First-principles data

- O-vacancy defect near the interface between Al2O3 and Ge(001), 0.4 Å into the amorphous Al2O3 from interface 1, the upper (001) face of Ge against Al2O3, total charge 0, reaction: among the atoms of the O vacancy + H2, a step that breaks Ge-H, Ge-H and Al-O and forms Ge-H, Ge-H, Ge-O, O-Al, Al-O and Al-H: HISS (remark: one path at one site in one model; not checked against measurements) reaction energy 0.75 eV
- amorphous Si3N4 film surface with NH2 and NH site densities of 4.3 and 4.3 nm⁻², respectively, tetrakis(dimethylamido)hafnium adsorbed on a full inhibitor layer of methanesulfonic acid (bound by MeSO3H + NH2* → CH3SO3* + NH3; 3.4 per nm²), A = 1.16 nm², P = 10 Pa: transition-state theory on r²SCAN+rVV10 (remark: not checked against measurements; one patch of a glass that a learned potential made; the slab has a lower form; with estimated vibrations) log10 of the equilibrium fractional coverage by the intact molecule at 250 °C, ignoring reactions -11.9